DFT results

crystal & space group & case & method & lowest optical phonon at the zone centre (negative if imaginary) [cm⁻¹] \\
\hline
cubic LaAlO$_{3}$ & Pm-3m, No. 221 & biaxially strained by +1% in the (001) plane & revPBE+D3(BJ) & 164.3 \\